r²SCAN+rVV10 run on amorphous InGaZnO4 surface at a coverage of 6.9 OH per nm², B atom (in BCl; bonded to Cl, and to 2 O of the surface) of the adsorbed product of the step O-H* + O-BCl2* → (O)2BCl* + HCl (earlier: BCl3 binds at O-H and loses Cl as HCl), coverage 0.86 per nm² (remark: one small patch, and a learned potential made the glass; the surface is metastable, as it has a lower form; the product may have lower forms) finished: boron–chlorine bond length = 1.83 Å, closest B–O contact distance to the surface = 1.35 Å, d_max(B–O_surf) = 1.36 Å, vertical distance above the highest heavy atom of the adsorbate-free surface = 0.2 Å